DFT results

According to r²SCAN, an extra Co atom in densified amorphous SiO2 (charge 0, mean over cells) (remark: the glass is a bond-switching model) has a Bader charge of Co in the initial-state minimum before the hop of 0.91 e, a total magnetic moment in the initial state of migration of 3 μ_B, a first-neighbor distance of Co at the starting point of the migration path of 1.83 angstrom and an E$_{strain}$ of the glass (initial state of migration) of 5.68 eV.
At the r²SCAN on r²SCAN+rVV10 geometries level, a surface Co atom (bonded to 9 Co, and to N of the adsorbate; 0.2 Å above the adsorbate-free surface's top heavy atom) beside intact adsorbed 1,2,4-triazole on bare Co(0001) slab (1.19 nm⁻² coverage) shows a ground-state partial charge on Co from Bader analysis of 0.15 e, a Bader charge of Co with the core hole (hole charge included) of 0.05 e, a spin magnetic moment localised on the cobalt site in the ground state (GS) of 1.76 μ_B and a site-resolved Co spin moment after core-hole creation of 0.53 μ_B.
At the r²SCAN level, Co migration by the interstitial mechanism in RhSi (Pnma) (axes b < a < c) shows a Bader atomic charge of cobalt in the transition-state configuration of -0.08 e, a local magnetic moment on Co in the transition state of 1.56 μ_B, a defect relaxation volume in the saddle-point configuration of 14.3 Å³, a d$_{min}$(Co-Si) at the TS of 2.20 angstrom and a d$_{min}$(Co-Rh) at the TS of 2.39 angstrom.